First-principles data

| Compound | Space group | Theory | Formation energy per atom [eV atom⁻¹] | lab value |
|---|---|---|---|---|
| NaLiNb2O6 | R3 | MACE-MPA-0+D3(BJ) (machine-learned potential) | -2.63 | - |
| trigonal Zn2SnTe3 | P3m1 | rev-vdW-DF2 | -0.25 | - |
| SrCuSb | F-43m | PET-OMat-S (machine-learned potential) | -0.53 | - |
| WC-type VN | P-6m2 | TPSS | -1.24 | VN (Fm-3m): formation enthalpy -217.2 kJ/mol, or -1.126 eV/atom (298 K) |